Relaxed structures from a DFT study of the ligand transfer F* + AlCl(CH3)2 → Cl* + AlF(CH3)2, which hands Cl to a top Al atom (originally bonded to 3 O and 3 F; already with 1 Cl in place of as many F) on fluorinated α-Al2O3(0001), with 15.3 F per nm²

They can include metastable forms and reference structures, such as a clean host or a free molecule. Learned potentials proposed many of the starting structures, and made any amorphous part.

A slab (Al43C2Cl2F41H6O42), relaxed in r2SCAN+rVV10 with the first 28 atoms held:
136
Lattice="12.5758 0 0 -6.2879 10.891 0 0 0 22.5" pbc="T T F"
F 10.91 0.639 6
F 1.387 1.123 6
F 3.873 1.349 6
F 6.419 2.195 6
F 9.472 2.679 6
F -0.618 2.905 6
F 1.928 3.751 6
F 4.981 4.235 6
F 7.466 4.461 6
F -2.563 5.307 6
F 0.489 5.791 6
F 2.975 6.017 6
F 5.521 6.863 6
F -4.002 7.347 6
F -1.516 7.573 6
F 1.03 8.419 6
F 4.082 8.903 6
F 6.568 9.129 6
F -3.462 9.975 6
F -0.409 10.459 6
F 2.077 10.684 6
Al 5.391 1.038 6.824
Al 0.899 2.593 6.824
Al 8.984 4.149 6.824
Al 4.492 5.705 6.824
Al 0.001 7.261 6.824
Al -4.491 8.817 6.824
Al 3.594 10.373 6.824
Al 0.899 9.855 7.15
Al 2.695 0.518 7.156
Al 10.781 2.073 7.155
Al 6.288 3.632 7.151
Al 1.797 5.185 7.152
Al -2.694 6.744 7.153
Al 5.39 8.298 7.152
O 4.279 0.076 8.066
O 6.779 0.56 8.062
O 9.605 0.925 8.062
O -0.205 1.628 8.08
O 2.283 2.105 8.075
O 5.114 2.481 8.063
O 7.872 3.191 8.064
O 10.372 3.669 8.064
O 0.623 4.032 8.066
O 3.382 4.74 8.063
O 5.881 5.226 8.062
O 8.706 5.596 8.066
O -1.111 6.299 8.063
O 1.387 6.778 8.062
O 4.213 7.145 8.061
O 6.974 7.862 8.068
O -3.104 8.341 8.069
O -0.276 8.701 8.059
O 2.481 9.412 8.06
O 4.981 9.889 8.067
O -4.769 10.263 8.08
Al 8.087 1.559 8.879
Al 3.595 3.11 8.879
Al -0.895 4.667 8.876
Al 7.184 6.23 8.879
Al 2.694 7.779 8.876
Al -1.789 9.335 8.877
Al 6.282 10.883 8.901
Al 5.396 1.038 9.422
Al 0.902 2.579 9.442
Al 8.981 4.157 9.419
Al 4.489 5.707 9.42
Al 0.001 7.259 9.42
Al -4.491 8.83 9.439
Al 3.588 10.368 9.42
O 8.36 0.115 10.233
O 11.184 0.488 10.228
O 3.879 1.681 10.234
O 6.698 2.042 10.24
O 9.189 2.524 10.23
O -0.628 3.224 10.244
O 2.208 3.594 10.241
O 4.712 4.081 10.237
O 7.465 4.789 10.238
O -2.286 5.154 10.237
O 0.211 5.626 10.236
O 2.964 6.33 10.231
O 5.797 6.707 10.233
O 8.298 7.197 10.248
O -1.519 7.893 10.233
O 1.304 8.258 10.233
O 3.794 8.727 10.22
O -0.671 10.287 10.219
O 1.119 0.947 10.313
O 6.559 9.452 10.265
O -3.182 9.826 10.266
Al 10.758 2.08 11.141
Al 2.737 0.54 11.184
Al 6.298 3.638 11.158
Al 1.794 5.185 11.156
Al -2.69 6.748 11.156
Al 5.366 8.289 11.156
Al 0.907 9.852 11.153
Al 8.074 1.553 11.478
Al 3.613 3.138 11.472
Al -0.897 4.668 11.47
Al 7.184 6.233 11.475
Al 2.683 7.772 11.469
Al -1.773 9.338 11.47
Al 6.229 10.889 11.519
F 7.049 0.394 12.301
F 9.595 1.236 12.279
F -0.539 1.504 12.303
F 2.603 1.99 12.317
F 5.123 2.812 12.306
F 7.612 3.035 12.304
F -1.966 3.536 12.309
F 0.616 4.344 12.298
F 3.112 4.6 12.304
F 6.164 5.071 12.309
F 8.705 5.917 12.3
F -1.381 6.131 12.311
F 1.647 6.622 12.3
F 4.191 7.433 12.294
F 6.661 7.681 12.316
F -2.784 8.177 12.319
F -0.262 9.005 12.297
F 2.214 9.246 12.298
F 5.11 9.73 12.254
F -2.156 10.858 12.267
Cl -4.762 10.397 12.939
H 7.626 4.95 14.686
H -0.255 3.248 14.774
H -0.475 5.007 14.762
H 8.86 6.19 14.978
Al 9.86 3.824 15.192
C -0.794 4.076 15.238
Cl 9.14 1.837 15.345
C 8.503 5.205 15.284
H -0.456 4.128 16.28
H 8.155 5.291 16.32
